First-principles data

Formula, Symmetry, System, Theory, Remark, Result
"silanol-terminated SiO2 (α-cristobalite, (101) face) with 4.9 single ≡Si–OH sites per nm²", -, "N atom (in C8H21N2Sn; bonded to 2 C and Sn; accepting an H bond from O; one of 2 alike) of the adsorbed product of the step O-H* + Sn(tBu)(NMe2)3 → O-Sn(tBu)(NMe2)2* + HNMe2, adsorbed at a surface density of 0.61 × 10¹⁴ per cm²", HSE06 ΔSCF on r²SCAN+rVV10 geometries, not checked against measurements; the product may have lower forms, core-level N 1s binding-energy shift (relative to N bonded to 2 C and Sn in gaseous Sn(tBu)(NMe2)3) 1.01 eV
protolytic elimination of HF from NbF5 + CH3CH2OH to form Nb(CH3CH2O)F4 in the gas phase, -, -, ωB97M-V//ωB97X-D3(BJ), -, Eckart-barrier tunneling enhancement factor at the highest saddle point at 100 °C 1; Eckart-barrier tunneling enhancement factor at the highest saddle point at 200 °C 1; Eckart-barrier tunneling enhancement factor at the highest saddle point at 300 °C 1; Eckart-barrier tunneling enhancement factor at the highest saddle point at 400 °C 1
dissociation of Ti(CH3)Cl3* into Ti(CH3)Cl2* and Cl* on the Si-terminated C54 TiSi2(111) surface precovered with 17.6 Ti atoms/nm², -, cell cross-section 1.36 nm^2, optB88-vdW//rev-vdW-DF2, the same calculation in rev-vdW-DF2 missed its lab check on clean surfaces' barriers; the program warned about an electronic state, transition-state energy referenced to the vapour-phase reactant -5.33 eV
TiSi2O6 with an amorphous structure, -, "one Cl2 molecule, at one cell's bottleneck, in a ring of 1 Ti, 5 Si and 6 O atoms, centred 1.86 Å from the nearest atom of the undisturbed glass, closest contact Cl to O 2.69 Å", r²SCAN+rVV10, "a learned potential made the glass; for the intact gas, which may also react with the glass", hop length 5.2 Å; maximum displacement of any glass atom between the initial and final states of the hop 0.9 Å; single-hop migration barrier from the shallower site (coarser settings) 0.54 eV; activation energy for that single hop out of the deeper well (coarser computational settings) 2.00 eV
In_Hf near the a-HfO2/a-InGaZn4O7 interface, -, "at a depth of 1.1 Å in amorphous HfO2 from interface 2, 6-fold coordinated by O", r2SCAN, one site in one model; shallow levels aren't counted, "q(E_F = E_VBM), a-InGaZn4O7 1 e; q at E_F = E_CBM of amorphous InGaZn4O7 -1 e"
bixbyite yttrium oxide, -, "Ca_Y-Si_Y complex, charge +1, C1 symmetry, local vibrational mode: the highest of 4, mainly a stretch of O-Si", r2SCAN, -, KE(defect Si)/KE(mode) 0.46; squared amplitude of the normalised mass-weighted eigenvector on one O atom at a distance of 1.67 Å from the defect Si 0.33; squared amplitude of the normalised mass-weighted eigenvector on one O atom at a distance of 1.68 Å from the defect Si 0.12; squared amplitude of the normalised mass-weighted eigenvector on one O atom at a distance of 1.69 Å from the defect Si 0.04; angle of the mode eigenvector to a ⟨111⟩ axis at the defect's silicon atom 14 deg
As vacancy near the interface of Al0.25Ga0.75As strained in-plane to the GaAs(001) lattice, -, "6.4 Å into the GaAs from interface 1, site bonded to 4 Ga", HSE06, one site in one model; the defect moves or rebonds away from this site; this method missed its lab check, "isotropic hyperfine coupling constant A_iso of the 69Ga nucleus with the most spin density, charge state -2 -152.0 MHz"
oxygen vacancy (V_O) close to the interface between amorphous ZrO2 and amorphous Al2O3, -, "1.9 Å into the amorphous Al2O3 from interface 1, total charge +2, reaction: H in the O vacancy + H on a nearby anion → the vacancy + H2", r2SCAN, one path at one site in one model; an end point may not be fully relaxed; the reactants have a lower arrangement; the products have a lower arrangement; not checked against measurements, ΔE_rxn 0.07 eV
Co(0001) (clean surface), -, "Ti atom (in Cl2Ti; bonded to 2 Cl, and to 4 Co of the surface) of the adsorbed product of the step TiCl3* → TiCl2* + Cl* (earlier: TiCl4 dissociates at its bond to Cl), adsorbed at a surface density of 1.19 × 10¹⁴ per cm²", RPBE ΔSCF on r²SCAN+rVV10 geometries, not checked against measurements; the product may have lower forms; about the mean of a spin-split line; less sure for a transition metal in a compound, Ti 2p3/2 BE shift from Ti with 4 bonded Cl neighbors in TiCl4 vapor (WF of the adsorbate-free surface added) -5.61 eV
non-crystalline In–Ga–Zn oxide with [In]:[Ga]:[Zn] = 1:2:1, -, "Zn atom (bonded to 4 O at 1.93 to 2.04 Å) (the lower in coupling of 2 such), defect-free, melt-quenched sample 5", r2SCAN, such values missed their lab check; a learned potential made the glass, ⁶⁷Zn NMR quadrupolar coupling parameter C_Q 12.8 MHz; η (EFG) 0.70
"w-Al0.67Sc0.33N(0001) capacitor (Pt(111) electrodes, shorted, V = 0)", -, "t = 8 cation planes, chain-ordered alloy with zigzag chains of the less abundant cation, fcc Pt lattice-matched to the film by strain, abrupt single-domain model, 1 ML Mo replacing the outermost electrode plane at the top interface, P away from the top interface", r²SCAN+rVV10, the same calculation in HSE06 missed its lab check; an electrode reconstructed, electron Schottky barrier height with polarization pointing away from the interface 0.79 eV; electron SBH at the interface on the head side of the polarization vector 2.28 eV; hole barrier height for polarization directed away from the interface 2.62 eV; E_F − E_V at the interface that the polarisation points towards 1.14 eV
aqueous cleavage of the Si-N bond of Si(OSi(OH)3)(OH)2-NHSiH3 (a cluster model of nitride with silica on it) by H3PO4 with H3O⁺, -, "3 extra explicit H2O, [preassociated etchant] = 1 M, associative mechanism", B3LYP-D4/C-PCM, this method missed its lab check; ωB97M-V's Si-N barriers are far below those from measured etch rates, "Gibbs free energy rise ΔG (25 °C, between the two barrier-defining points of ωB97M-V) 5.9 kJ mol⁻¹"
Co(CO)3(NO)* dissociation into Co(CO)3* and NO* on the Co/Si-terminated CoSi2(110) surface, -, -, harmonic transition-state theory on RPBE//rev-vdW-DF2, the saddle has no imaginary mode on a rigid slab; it probably has a faster way to split, "common logarithm of the rate constant of the back reaction in s⁻¹ per site, at 300 °C and unit coverages 4.5; log10 of the reactive sticking coefficient at 300 °C 0.0"
an In dangling bond (backed by two P and one O) near the interface of Al2O3 on In-terminated InP(001), -, "0.5 Å into the InP from interface 1, the upper cation-terminated (001) face of InP against Al2O3, total charge 0, reaction: In• + H2 → In-H + H", r²SCAN+rVV10, one path at one site in one model; not checked against measurements, reaction energy from isolated reactants to isolated products 1.83 eV
amorphous In-Ga-Zn oxide (In:Ga:Zn = 3:2:1), -, "Ga atom (bonded to 4 O; 3.81 Å from the defect) at an O vacancy with one H 2.9 Å away (charge -1; as H on metal; the missing O was bonded to 1 In, 1 Ga and 2 Zn; the metals nearest to the vacant site are Ga at 1.7 Å, In at 1.9 Å, Zn at 2.2 Å, Zn at 2.3 Å and In at 3.6 Å)", HSE06 on r²SCAN geometries, "such values missed their lab check; a learned potential made the glass; it may ionize in a larger cell; metals trap two of the electrons, and in HSE06 such forms are almost never as stable as charge +1; the sign means little, as η is near 1", quadrupole interaction constant C_Q of the ⁷¹Ga nucleus -12.0 MHz
alpha-quartz GeO2, P3121, "Al on Ge's site, charge +1, spin 1, about C2 symmetry", r²SCAN on HSE06 geometries, -, sum of Al atomic spin populations -0.02 electrons; sum of Ge atomic spin populations -0.04 electrons; sum of O atomic spin populations 2.06 electrons